r²SCAN+U and HSE06 run on Ba2VOF6 (Cc) finished: static dielectric constant κ = 10
HSE06 + SOC run on Ag2CdSiTeSe3 (Cm) finished: S (undoped, highest-σ direction, 900 K) = -211 μV/K, 900 K undoped thermopower along the axis of second-highest σ = -585 μV/K, undoped Seebeck coefficient along the third-best conducting direction at 900 K = -610 μV/K
r²SCAN+rVV10 run on orthorhombic tungsten ditelluride finished: S11 at 0 K = 9.43 1/TPa, S22 at 0 K = 6.42 1/TPa, S33 at 0 K = 36.2 1/TPa, S12 at 0 K = -1.86 1/TPa, S13 at 0 K = -5.34 1/TPa, S23 at 0 K = -1.77 1/TPa
r²SCAN+rVV10 run on GaAlBi2 (R3m) finished: single-axis rms displacement u_rms (Ga, 298 K) = 0.129 Å, single-axis rms displacement u_rms (Al, 298 K) = 0.124 Å, single-axis rms displacement u_rms (Bi, 298 K) = 0.117 Å
r²SCAN and r²SCAN+rVV10 run on BaAu2GeSe2S2 (C2) (remark: signs depend on the cell's orientation) finished: ionic part of the EO coefficient r61 = 3.50 pm/V, ionic part of the EO coefficient r63 = -2.48 pm/V, ionic part of the EO coefficient r43 = -2.38 pm/V, ionic part of the EO coefficient r32 = -0.24 pm/V, ionic part of the EO coefficient r22 = 0.12 pm/V, ionic part of the EO coefficient r52 = -0.06 pm/V
r2SCAN run on α-zinc orthovanadate, temp. 300 K finished: median phonon mean free path for heat conduction = 31 nm, median vg (heat carriers) = 3.2 km/s, median heat-carrier lifetime = 7.4 ps
r²SCAN+rVV10 and r²SCAN run on BaCuScTeSe2 (Cmcm) finished: mean longitudinal optical phonon energy = 22 meV
r²SCAN + SOC run on GaAl3As4 (P-43m), electrons finished: thermopower at 300 K for a doping level of 1e+18 cm⁻³ = -263 μV/K, thermopower at 300 K for a doping level of 1e+19 cm⁻³ = -104 μV/K, thermopower at 300 K for a doping level of 1e+20 cm⁻³ = -65 μV/K
r²SCAN+rVV10 run on Pt2SnO6 (C2/m), temp. 300 K finished: frequency at which the normalised accumulated lattice thermal conductivity for 100 nm crystallites reaches 50% = 138 1/cm, frequency at which the normalised accumulated lattice thermal conductivity for 100 nm crystallites reaches 90% = 230 1/cm
r2SCAN run on Cu2ZnSnSeS3 (P1) finished: distance between the nearest copper and sulfur atoms = 2.29 Å, distance between the nearest zinc and sulfur atoms = 2.34 Å, distance between the nearest copper and selenium atoms = 2.44 Å, distance between the nearest tin and sulfur atoms = 2.45 Å
r2SCAN run on RhSn (P213) (remark: without LO-TO splitting) finished: top zone-centre optical mode = 209 1/cm
r2SCAN run on Ca2MgO3 (P-3m1) finished: formation energy relative to the convex hull = 80 meV atom⁻¹, cohesive energy = 5.46 eV per atom, crystal density = 3.45 g cm⁻³